Within scalar-relativistic r²SCAN, an isolated B⁰–C⁰ atom pair (energies in the center-of-mass system, classical scattering by the repulsive branch of the lowest state identified) (remark: not checked against measurements) is found to have a momentum-transfer cross section at 100 eV of 1.05 Å², a momentum-transfer cross section at 300 eV of 0.449 Å², a momentum-transfer cross section at 1000 eV of 0.155 Å² and a momentum-transfer cross section at 3000 eV of 0.0468 Å².

an isolated N⁰–O⁰ atom pair (energies in the center-of-mass system, classical scattering by the repulsive branch of the lowest state identified) was studied in scalar-relativistic r²SCAN (remark: not checked against measurements), where its momentum-transfer cross section at 100 eV equals 1.14 Å², its momentum-transfer cross section at 300 eV equals 0.657 Å², its momentum-transfer cross section at 1000 eV equals 0.264 Å² and its momentum-transfer cross section at 3000 eV equals 0.0883 Å².

an isolated pair of neutral Li and S atoms (lowest electronic state found, classical scattering by the repulsive part of the potential, by centre-of-mass energy) was studied in scalar-relativistic CCSD(T) (remark: not checked against measurements), where its momentum-transfer cross section at 100 eV equals 1.39 Å² and its momentum-transfer cross section at 300 eV equals 0.672 Å².

an isolated Kr⁰–W⁰ atom pair (energies in the center-of-mass system, classical scattering by the repulsive branch of the lowest state identified) was studied in scalar-relativistic PBE0 (remark: not checked against measurements), where its momentum-transfer cross section at 100 eV equals 5.10 Å², its momentum-transfer cross section at 300 eV equals 3.22 Å², its momentum-transfer cross section at 1000 eV equals 1.80 Å² and its momentum-transfer cross section at 3000 eV equals 0.996 Å².

an isolated pair of neutral Cs and Ir atoms (lowest electronic state found, classical scattering by the repulsive part of the potential, by centre-of-mass energy) was studied in scalar-relativistic LDA (remark: not checked against measurements), where its momentum-transfer cross section at 100 eV equals 5.58 Å², its momentum-transfer cross section at 300 eV equals 3.79 Å², its momentum-transfer cross section at 1000 eV equals 2.23 Å² and its momentum-transfer cross section at 3000 eV equals 1.26 Å².

an isolated H⁰–Ga⁰ atom pair (energies in the center-of-mass system, classical scattering by the repulsive branch of the lowest state identified) was studied in scalar-relativistic MP2 (remark: not checked against measurements), where its momentum-transfer cross section at 100 eV equals 0.807 Å², its momentum-transfer cross section at 300 eV equals 0.359 Å², its momentum-transfer cross section at 1000 eV equals 0.130 Å² and its momentum-transfer cross section at 3000 eV equals 0.0403 Å².

an isolated Sc⁰–In⁰ atom pair (energies in the center-of-mass system, classical scattering by the repulsive branch of the lowest state identified) was studied in scalar-relativistic PBE0 (remark: not checked against measurements), where its momentum-transfer cross section at 100 eV equals 4.51 Å², its momentum-transfer cross section at 300 eV equals 2.67 Å², its momentum-transfer cross section at 1000 eV equals 1.41 Å² and its momentum-transfer cross section at 3000 eV equals 0.713 Å².

an isolated B⁰–Si⁰ atom pair (energies in the center-of-mass system, classical scattering by the repulsive branch of the lowest state identified) was studied in scalar-relativistic r²SCAN (remark: not checked against measurements), where its momentum-transfer cross section at 100 eV equals 1.72 Å², its momentum-transfer cross section at 300 eV equals 0.833 Å², its momentum-transfer cross section at 1000 eV equals 0.335 Å² and its momentum-transfer cross section at 3000 eV equals 0.113 Å².

Within scalar-relativistic PBE0, an isolated pair of neutral P and Cl atoms (lowest electronic state found, classical scattering by the repulsive part of the potential, by centre-of-mass energy) (remark: not checked against measurements) is found to have a momentum-transfer cross section at 100 eV of 3.23 Å², a momentum-transfer cross section at 300 eV of 1.77 Å², a momentum-transfer cross section at 1000 eV of 0.772 Å² and a momentum-transfer cross section at 3000 eV of 0.326 Å².

an isolated Si⁰–Pt⁰ atom pair (energies in the center-of-mass system, classical scattering by the repulsive branch of the lowest state identified) was studied in scalar-relativistic MP2 (remark: not checked against measurements), where its momentum-transfer cross section at 100 eV equals 3.91 Å², its momentum-transfer cross section at 300 eV equals 2.49 Å² and its momentum-transfer cross section at 1000 eV equals 1.31 Å².

Within scalar-relativistic Hartree-Fock, an isolated pair of neutral Ne and Zn atoms (lowest electronic state found, classical scattering by the repulsive part of the potential, by centre-of-mass energy) (remark: not checked against measurements) is found to have a momentum-transfer cross section at 100 eV of 2.69 Å², a momentum-transfer cross section at 300 eV of 1.54 Å², a momentum-transfer cross section at 1000 eV of 0.721 Å² and a momentum-transfer cross section at 3000 eV of 0.330 Å².

an isolated pair of neutral K and V atoms (lowest electronic state found, classical scattering by the repulsive part of the potential, by centre-of-mass energy) was studied in scalar-relativistic CCSD(T) (remark: not checked against measurements; less sure, as one determinant describes the pair poorly), where its momentum-transfer cross section at 100 eV equals 3.37 Å², its momentum-transfer cross section at 300 eV equals 1.92 Å², its momentum-transfer cross section at 1000 eV equals 0.958 Å² and its momentum-transfer cross section at 3000 eV equals 0.441 Å².